DFT results

Compound & Space group & Case & Theory & Result \\
\hline
Sc$_{3}$Ru$_{3}$ZnGa$_{8}$ & R3m & close dopant pair & HSE06 & density of states within about 0.4 eV of the Fermi level 0.278 states/eV per atom \\
MAX-phase Ta$_{2}$GaC & - & point defect Mn$_\text{Ta}$, 1 out of 16 & PBEsol & density of states within about 0.4 eV of the Fermi level 0.387 states/eV per atom; spin polarisation near the Fermi level 1.32 %; net spin moment of the cell 1.894 μB; largest spin moment on one atom 1.880 μB \\
Fe$_{4}$PtPd$_{3}$ & Cmmm & neutral point defect V$_\text{Pd}$ (site 1 of 3), 32-atom supercell & PBEsol & density of states within about 0.4 eV of the Fermi level 0.792 states/eV per atom; spin polarisation near the Fermi level -54.85 %; net spin moment of the cell 51.93 μB; largest spin moment on one atom 2.964 μB \\
ScRu$_{6}$P$_{4}$ & P-6m2 & neutral point defect H$_\text{i}$, 33-atom supercell & r2SCAN+SOC & density of states within about 0.4 eV of the Fermi level 0.396 states/eV per atom \\